At the HSE06 level, CuZnCdInS4 (I-4) shows a heat of formation of -0.73 eV per atom. According to r²SCAN, iron incorporated on the molybdenum sublattice in W2MoAl (Ama2) (1 in 8) has an average DOS within approximately ±0.4 eV of the Fermi level of 0.455 states/eV per atom. At the PET-OMat-S (machine-learned potential) level, bismuth incorporated on the silicon sublattice (next to 2 C) in SnSi4C2Ge3 (Cm) (1 in 12) shows an energy of substitution of 1.10 eV. At the PBEsol level, MgAg5Ga6 (C2/m) (remark: without LO-TO splitting) shows a highest Γ-point phonon frequency of 260 cm^-1. At the HSE06 level, a neutral vacancy on the cobalt sublattice (site 3 of 4) in Ta3WCo8 (P3m1) (36-atom cell) (remark: doubtful) shows a net magnetic moment of the simulation cell (spin only) of 45.51 μ_B. At the PBEsol level, Ga13C2 (R-3m) shows a heat of formation of 0.21 eV per atom. At the HSE06 level, germanium incorporated on the aluminum sublattice (site 1 of 2) in Ga2AlAs3 (R3) (1 in 8) (remark: doubtful) shows a net magnetic moment of the simulation cell (spin only) of 0.250 μ_B and a highest spin magnetic moment among all atomic sites of 0.033 μ_B. According to r2SCAN+SOC, a neutral vacancy on the barium sublattice in Ba2Pd4SnSb3 (P-4m2) (30-atom cell, from the pure elements) (remark: doubtful: it includes the strain energy of another functional's geometry) has an energy of formation of 4.02 eV. At the HSEsol level, O substituting for N in YZr4N4 (I4/m) (1 in 16) shows an average DOS within approximately ±0.4 eV of the Fermi level of 0.295 states/eV per atom. At the M06-SX level, KCr5Se8 (C2/m) shows a theoretical widest DOS gap near the Fermi level EF of 0.877 eV, a theoretical occupied-unoccupied gap of 0.877 eV and a highest spin magnetic moment among all atomic sites of 3.360 μ_B. At the r²SCAN level, a neutral vacancy on the iron sublattice in FeNiSnO4 (Imma) (28-atom cell) shows a mean outward NN displacement Δr around the defect of 0.120 angstrom and a maximum host-atom displacement of 0.171 angstrom. At the HISS level, HfTi2Se(110) surface (Cmcm) (9.9 Å film) (remark: doubtful: it includes the strain energy of another functional's geometry) shows an E_surf of 2.03 J m⁻². At the PBEsol level, a (11-20) film of Ti2InN (about 9 Å thick (on the ordered crystal's own axes)) shows an a-axis lattice constant of 5.307 angstrom, a length of lattice vector b of 7.152 angstrom, an avg. NN distance rNN of 2.235 angstrom and a thickness d from the bottommost to the topmost atom of 8.057 angstrom. At the PBEsol level, a (110) film of MgZrNi2 (about 9 Å thick, with Zn for the outermost Mg) shows an avg. NN distance rNN of 2.531 angstrom, a thickness d from the bottommost to the topmost atom of 6.488 angstrom and a substituent–host nearest-neighbor distance in the film of 2.561 angstrom. At the HSE06 level, Fe3CoNi6(010) surface (P21/m) (4.0 Å film) (remark: doubtful) shows a work function Φ of 4.61 eV. At the r²SCAN level, Zr5TiN6 (P-3m1) shows an a-axis lattice constant of 3.208 angstrom and a unit-cell edge length c of 15.66 angstrom. According to WC, a neutral vacancy on the oxygen sublattice (site 1 of 2) in K2AuAgO4 (Amm2) (32-atom cell, from the pure elements) (remark: doubtful: it includes the strain energy of another functional's geometry) has an energy of formation of 1.63 eV. At the PBEsol level, the (110) surface of Hf3SiN (Cmcm) (12.9 Å film) shows a work function Φ of 3.70 eV. At the SG4 level, double perovskite Ba2YSbO6 (Fm-3m) shows a theoretical widest DOS gap near the Fermi level EF of 3.912 eV and a theoretical occupied-unoccupied gap of 3.912 eV. At the r²SCAN level, AgCu6(100) surface (Immm) (3.9 Å film) shows an average DOS within approximately ±0.2 eV of the Fermi level of 0.301 states/eV per atom. At the LDA level, manganese incorporated on the titanium sublattice in Ti2V3Fe (R-3m) (1 in 8) shows an average DOS within approximately ±0.4 eV of the Fermi level of 0.991 states/eV per atom, a spin polarisation of the electronic states near the Fermi level of 6.92 % and a highest spin magnetic moment among all atomic sites of 1.597 μ_B. According to PBEsol, BaSrSbI(11-20) surface (R3m) (4.9 Å film) has an electron affinity (EA) of 2.26 eV. At the PBEsol+D3(BJ) level, ordered AlP0.6As0.4 (Cm) (remark: doubtful: it includes the strain energy of another functional's geometry) shows a heat of formation of -0.44 eV per atom. According to r²SCAN, Bi substituting for Si in Hf3SiO8 (P-43m) (1 in 4) has a net magnetic moment of the simulation cell (spin only) of 1 μ_B and a highest spin magnetic moment among all atomic sites of 0.170 μ_B.